HSE06 hybrid DFT gives K2TiCl2I4 (space group C2/m) (at the lattice parameters of K2HfCl2I4) a calculated smallest direct gap of 1.901 eV.

GGA-PBEsol predicts that GaBaPO (space group P3m1) has a calculated smallest direct gap of 1.627 eV.

AM05 gives half-Heusler BiCoZr (+2% uniaxial strain along [110]) a calculated smallest direct gap of 1.650 eV.

As measured, ZnSe0.5Te0.5 (alloy, F-43m) at ambient pressure has a band gap of 2.3 eV. r2SCAN meta-GGA gives Zn2SeTe (space group P3m1) (at 0.5 GPa) a calculated smallest direct gap of 1.049 eV.

HSE06 hybrid DFT predicts that GeSi<sub>5</sub> (space group P3m1) has a calculated smallest direct gap of 2.167 eV.

HSE06 hybrid DFT gives Ca<sub>2</sub>SrTi<sub>2</sub>O<sub>7</sub> (calcium strontium titanium oxide) (space group I4/mmm) a calculated smallest direct gap of 3.761 eV.

GGA-PBEsol predicts that ordered Sc<sub>0.5</sub>Ga<sub>0.125</sub>Al<sub>0.375</sub>N (space group R3m) (on the lattice of Sc4InAl3N8) has a calculated smallest direct gap of 1.040 eV.

TPSSh gives ordered Sr<sub>0.75</sub>Ca<sub>0.25</sub>Se<sub>2</sub> (space group P2) (+2.4% uniaxial strain along [001], other dimensions held) a calculated smallest direct gap of 1.369 eV.